Computed values

* copper (Cu) (space group Fm-3m, cubic), Ag_Cu–S_Cu defect pair, supercell with 108 lattice sites: r²SCAN (remark: this method missed its lab check on indium's pairs in Cu and Ag) maximum binding energy among the configurations examined (attraction positive) 0.045 eV
* Ir (space group Fm-3m), F-O pair (F off-centre on a vacant Ir site and O off-centre on a vacant Ir site), 108-site supercell, 2.36 Å apart, on lattice sites 2.72 Å apart, sharing no host neighbours, F beside 3 Ir, O beside 2 Ir: PBEsol on rescaled r2SCAN geometries (remark: the same calculation in r2SCAN missed its lab check on indium's pairs in Cu and Ag; may include binding to the vacancies beside the guests; the interaction reaches far, so further shells and periodic images may matter) binding energy E_b (positive values indicate an attractive interaction) 0.616 eV